Simulation summary

* NaAgF2 (space group P6_3/mmc, #194): GGA-PBEsol cell volume per atom 13 A^3/atom
* Al2NP (space group R3m), -1.2% biaxial strain in the (0001) plane: SCAN+rVV10 cell volume per atom 15 A^3/atom
* B3As2Sb (space group P3m1, #156): LDA calculated electronic band gap 0.7 eV
* Y4ScAl5 (space group P4/mmm, #123): r²SCAN cell volume per atom 23 A^3/atom
* VW2NbC4 (space group Cmmm, #65): PET-MAD-S 1.6 (machine-learned potential) Voigt–Reuss–Hill shear modulus 144.4 GPa, aggregate Young's modulus Y (VRH) 374.4 GPa, νH 0.296, longitudinal sound velocity vl (polycrystalline) 6.635 km/s, transverse sound velocity vt of the polycrystalline aggregate 3.568 km/s, θD from elastic constants 546.2 K
* KAgAsCl6 (space group C2, #5): optB88-vdW (remark: doubtful: the average over energy may be far from the value at the Fermi level itself, and can even change the other way) electronic density of states near the Fermi level (within about 0.2 eV) 0.568 states/eV per atom
* NaAuHPS4 (space group P1): GGA-PBEsol static relative permittivity 10
* Si3Ge (space group Fm-3m, #225), fixed Ga3Ge cell: r²SCAN+rVV10 (remark: doubtful: the k-mesh, or the interpolation on it, may be too coarse) electronic density of states near the Fermi level (within about 0.2 eV) 0.440 states/eV per atom, Fermi velocity averaged over the Fermi surface 14.45 10⁵ m/s
* Ta2Pb (space group Cmcm, #63): r²SCAN (remark: without LO-TO splitting) top zone-centre optical mode 168 1/cm
* NiSn4 (space group I4/mmm, #139), (001) biaxial strain, ε = +2.4%: optB88-vdW electronic density of states near the Fermi level (within about 0.2 eV) 0.547 states/eV per atom, E(ε) − E(0) 10.34 meV atom⁻¹, mean in-plane normal stress in the tension-positive convention 2.851 GPa
* Ca4Rh2NiPdZn2 (space group Cm, #8): SevenNet-0 (machine-learned potential) Voigt–Reuss–Hill shear modulus 20.26 GPa, aggregate Young's modulus Y (VRH) 55.29 GPa, largest normal-mode wavenumber at the simulation cell's Brillouin-zone center 205.0 1/cm, enthalpy of mixing ΔH_mix from the Imm2 end members Ca2RhPdZn and Ca2RhNiZn 1.150 meV atom⁻¹, νH 0.365, longitudinal sound velocity vl (polycrystalline) 4.238 km/s
* Ti3S2Se4 (space group P-3m1, #164): optB86b-vdW heat of formation -1.3 eV atom⁻¹
* Li3AgBr4 (space group I-42m): LDA calculated Eg^dir 3.179 eV
* CsBaIrH6 (space group F-43m, #216): LDA (remark: doubtful) hole effective mass (harmonic mean over directions) 7.535 m0
* Zr4Nb4SnGe3 (space group Amm2, #38): PET-OMat-S (machine-learned potential) (remark: doubtful: the cell and its end members may not have kept one structure) enthalpy of mixing ΔH_mix from the I4/mmm end members ZrNbSn and ZrNbGe 20.99 meV atom⁻¹
* MoWC2 (space group P-1, #2): GGA-PBEsol avg. distance from Mo to its 5 NNs 2.133 angstrom
* La3SeS2 (space group P-3m1, #164): GGA-PBEsol (remark: without LO-TO splitting) top zone-centre optical mode 266 1/cm
* potassium peroxydicarbonate (KCO3) (space group R-3c, #167): r²SCAN calculated density 1.892 g/cm^3, nearest-neighbor distance averaged over all atoms 1.566 angstrom, cell parameter a 5.553 angstrom, c-axis lattice parameter 19.54 angstrom, mean bond length between the K site and its 6 nearest neighbours 2.735 angstrom
* Pt5Pb (space group Cmmm), on the lattice of Pt5Ga: GGA-PBEsol (remark: without LO-TO splitting) top zone-centre optical mode 211 1/cm
* YZnSn2 (space group P4/nmm, #129), (001) biaxial strain, ε = -0.5%: MACE-MPA-0 (machine-learned potential) E(ε) − E(0) 0.436 meV atom⁻¹, mean in-plane normal stress in the tension-positive convention -0.598 GPa
* La3P2S (space group C2/m): GGA-PBEsol electronic density of states near the Fermi level (within about 0.4 eV) 0.312 states/eV per atom
* Ta3Sb2 (space group R-3m, #166): MACE-MPA-0 (machine-learned potential) heat of formation 0.0 eV atom⁻¹
* Tl2ZrCl4IBr (space group Cm, #8), +4.5% biaxial strain in (001), no Poisson relaxation: LDA calculated Eg^dir 2.614 eV
* Ru2Pt3 (space group R-3m, #166): r²SCAN (remark: without LO-TO splitting) top zone-centre optical mode 269 1/cm